{"formula": "tetragonal Ta5Sb4", "sg": "I4/m", "xc": "PBEsol + spin-orbit coupling", "high-energy cut-off of the phonon spectrum [meV]": 28}
{"formula": "tetragonal YCoGa5", "sg": "P4/mmm", "xc": "r2SCAN", "high-energy cut-off of the phonon spectrum [meV]": 33}
{"formula": "L12 LaTl3", "sg": "Pm-3m", "xc": "PBEsol + spin-orbit coupling", "high-energy cut-off of the phonon spectrum [meV]": 15}
{"formula": "NiCu3", "sg": "Pm-3m", "xc": "r2SCAN", "high-energy cut-off of the phonon spectrum [meV]": 35}